DFT results

When Sr2MgCu2 [Immm, orthorhombic] is calculated with r2SCAN, the shear modulus is 15.9 GPa, the Young's modulus is 41.1 GPa, the Poisson ratio is 0.29, the density is 4.09 g/cm³, the hydrostatic bulk modulus is 33.0 GPa and the universal anisotropy index is 0.40.